DFT results

| Crystal | Space group | System | Method | Result |
|---|---|---|---|---|
| monoclinic GaAl7P7As | Cm | - | GFN1-xTB (tight binding) | bulk elastic modulus 69 GPa |
| CaAgCuSi2 | I-4m2 | (100) surface, 4.1 Å film | SCAN+rVV10 | E_vac − E_F 3.62 eV |
| orthorhombic Ga2Al3As3Sb2 | Imm2 | (1 0 0) facet, 4.1 Å thick film | DFT-r2SCAN | VBM depth below vacuum 5.12 eV |
| monoclinic InGa6P3Sb4 | Cm | neutral V_P defect (site 1 of 3), periodic cell with 42 atoms | optPBE-vdW | computed gap between the highest occupied and lowest unoccupied levels 0.000 eV |